Computed values

Task: estimate the r2SCAN+rVV10 result for a top Co atom (originally bonded to 5 Cl) carrying 2 HCOO (the surface has 2 Cl fewer) on CoCl2 (10-14) (cell area 1.49 nm²).
Answer: Bader charge of the Co atom 1.30 e, total Bader charge of the ligands -1.39 e, outward displacement of the Co atom 0.22 Å, length of the Co atom's shortest bond to the surface 2.28 Å and number of the Co atom's remaining bonds to the surface 3

Task: estimate the B2GP-PLYP-D3(BJ)//ωB97X-D3(BJ) result for the gas-phase dissociative ionization e⁻ + Zn(tBu) → Zn⁺ + tBu + 2 e⁻ (remark: not checked against measurements).
Answer: thermochemical threshold energy at 0 K 9.56 eV

Task: estimate the harmonic transition-state theory on r2SCAN+rVV10//rev-vdW-DF2 result for loss of one I atom from adsorbed MoI4 to the surface, forming MoI3* and I*, on Si-terminated Mo3Si(110) (remark: the same calculation in rev-vdW-DF2 missed its lab check on barriers; it probably has a faster way to split).
Answer: log10 of the forward rate constant in s⁻¹ (200 °C) 9.7, log10 of the forward rate constant in s⁻¹ (300 °C) 10.2, log10 of the forward rate constant in s⁻¹ (400 °C) 10.6, log10 of the backward rate constant in s⁻¹ (300 °C, per site at unit coverages) 1.9 and log10 of the reaction probability per collision from the gas (300 °C) 0.0

Task: estimate the HSE06 (relaxed in HSE06) result for O2 as a molecular interstitial in an amorphous oxide with cation composition In:Ga = 1:1 (site: beside a void, form at q = 0: triplet O2, metal bonds: none on either O) (remark: a learned potential made the glass; not checked against measurements, and a related check on crystals missed; one site in one model).
Answer: effective correlation energy U 0.23 eV

Task: estimate the ωB97X-D3(BJ) result for gaseous W(OH)4 (name: tetrahydroxotungsten).
Answer: W-O distance (center to ligand) 1.873 Å, smallest O-W-O angle 91 degrees and largest O-W-O angle 152 degrees

Q: What does r2SCAN + a Boltzmann size-effect model give for cubic Li2PdGa in F-43m, no. 216 (J ⟂ [10-1] within the (111) surface plane, single crystal, Fuchs-Sondheimer-type diffuse surfaces with p = 0) (remark: not checked against measurements; its bulk resistivity comes from a calculation that missed its lab check)?
A: The square-wire resistivity at 295 K (5 nm wide) is 24.1 μΩ cm, the square-wire resistivity at 295 K (10 nm wide) is 16.2 μΩ cm and the square-wire resistivity at 295 K (20 nm wide) is 12.3 μΩ cm.

Task: estimate the r2SCAN+rVV10 result for isolated Bi atom on free-standing monolayer h-BN with a four-atom hole (one N and its 3 neighbours) passivated by one H on each of its 6 rim atoms (at the highest point of the minimum-energy path through the sheet).
Answer: distance from the sheet's mid-plane 0.17 Å, Bader charge of Bi 0.04 e, Hirshfeld moment of Bi 0.63 μB, net spin moment 1 μB, shortest Bi-H distance 2.42 Å and shortest Bi-N distance 2.71 Å

Task: estimate the ωB97M-V//ωB97X-D3(BJ) result for the gas-phase dissociative electron attachment e⁻ + GaMeI → GaI⁻ + CH3 (remark: not checked against measurements).
Answer: thermochemical threshold energy at 0 K 0.43 eV

Q: What does DFT (r2SCAN) give for an O atom (bonded to 1 In and 3 Zn; 3.31 Å from the defect) at an O vacancy (charge 0; the missing O was bonded to 2 In, 1 Ga and 1 Zn; nearest metals In at 1.4 Å, Ga at 1.6 Å, In at 2.5 Å, Zn at 2.6 Å and Ga at 3.7 Å) in amorphous In-Ga-Zn oxide (In:Ga:Zn = 1:3:2) (remark: such values missed their lab check; a learned potential made the glass)?
A: The quadrupole coupling C_Q of ¹⁷O is -2.97 MHz and the field-gradient asymmetry η is 0.33.

Q: What does r2SCAN on r2SCAN+rVV10 geometries give for a C atom (in C2H3O2; bonded to 3 H and C) of reacted acetic acid (split into C2H3O2 (on Si) and H (on O)) on dried a-SiO2 slab with a free OH coverage of 1.4 nm⁻² and strained Si exposed at the surface (areal coverage of 0.69 per square nanometer) (remark: one small patch, and a learned potential made the glass; the surface is metastable, as it has a lower form; other products may be lower)?
A: The Bader charge of C (ground state) is 0.02 e, the Bader charge of C (with the core hole, counting its charge) is -1.10 e and the adsorbate's gain of Bader electrons with the core hole (which overstates the charge transfer) is 0.07.

Q: What does DFT (PBEsol) give for substitutional Mn on the Mo site at the (112)[1-10] symmetric tilt grain boundary of C11b MoSi2 (1.22 solute atoms/nm²) (remark: not checked against measurements)?
A: The segregation energy from the same sort of site in bulk MoSi2 (negative if bound) (most stable site) is -0.25 eV.

Q: What does DFT (r2SCAN) give for C-site N at the C-core 90° partial (Shockley type, basal plane) in hexagonal SiC in P6_3mc, no. 186 (4H polytype, Burgers vector 1/3⟨1-100⟩, line along ⟨11-20⟩, glide plane (0001), core structure: glide set, with the double-period reconstruction, one defect per 12.3 Å of line) (remark: not checked against measurements)?
A: The transition level above the bulk valence band (+1/0, at the core) is 1.27 eV and the transition level above the bulk valence band (0/-1, at the core) is 1.45 eV.

Task: estimate the RPBE//r2SCAN+rVV10 result for the reaction HfCl4 → HfCl3* + Cl* (dissociative adsorption) on Ru(0001) with a 0.25 ML p(2×2) O overlayer in hcp hollow sites (surface supercell of 1.01 nm²) (remark: r2SCAN+rVV10 missed its lab check on barriers).
Answer: activation barrier (from the adsorbed state) 0.27 eV, transition-state energy (relative to the separated reactants) -0.05 eV and reverse barrier 0.26 eV

Q: What does DFT (PBEsol) give for Si at the coincidence interface of Mo(110) with Si-terminated 3C-SiC(111) (area per solute 0.84 nm², supercell with 6:5 surface cells, rotation angle 19.5°, in-plane strains in SiC of 2.3% and 0.2%) (remark: the same calculation in r2SCAN missed its lab check; an idealized interface, with no sites tried inside the SiC; includes a transfer of charge that parted faces wouldn't have)?
A: The Rice-Wang change in the work of separation per solute atom (negative if embrittling) (solute on the SiC fracture surface) is -0.17 eV.

Task: estimate the DD-PBE0 on HSE06 geometries result for a Si interstitial in β-Si3N4 (charge -1, spin 1/2, about Cs symmetry, nucleus: N with 3 Si at 1.70 to 1.83 Å, 2.85 Å from the atom with the most spin, mean of 2 alike).
Answer: isotropic ¹⁴N hyperfine coupling a 6.07 MHz, axial ¹⁴N hyperfine coupling b (A∥ = a + 2b) 2.24 MHz, quadrupole coupling eQVzz/h of ¹⁴N -2.17 MHz and net spin on the atom (in its Voronoi cell) 0.047 electrons

Q: What does LAK on r2SCAN geometries give for an In atom (bonded to 5 O; 3.67 Å from the defect) at an O vacancy holding one H (charge +1; as H on metal; the missing O was bonded to 1 In, 1 Ga and 2 Zn; nearest metals Ga at 1.8 Å, Zn at 2.0 Å, Zn at 2.4 Å, In at 2.6 Å and Zn at 3.5 Å) in amorphous mixed oxide of indium, gallium and zinc in the atomic proportions 2:1:3 (remark: such values missed their lab check, which had only other elements; a learned potential made the glass)?
A: The quadrupole coupling C_Q of ¹¹⁵In is 369 MHz.